DFT results

Zr₄P₂Se₃S (space group Pm), -1.5% strain applied along the [100] axis by r²SCAN+D3(BJ) (remark: without LO-TO splitting) => highest zone-center phonon frequency 386 cm⁻¹
LiThNSe (space group R3̄m), under +4.5% shear between [112̄0] and [11̄00] by PBE0-1/3 (remark: without LO-TO splitting) => highest zone-center phonon frequency 589 cm⁻¹